With r2SCAN on HSE06 geometries, we obtain for P$_{\mathrm{Si}}$–C$_{\mathrm{i}}$ in 4H-silicon carbide (#186) (4H polytype, charge 0, spin 1/2, on the hexagonal site of Si, about Cs symmetry, nucleus: C with 4 Si at 1.85 to 1.89 Å, 3.76 Å from the atom with the most spin, mean of 2 alike) (remark: in a test radical the isotropic part was over 25% off the all-electron value) an A$_{iso}$(¹³C) of 23.7 MHz and a ¹³C anisotropic hyperfine parameter b (A∥ = a + 2b) of 2.24 MHz.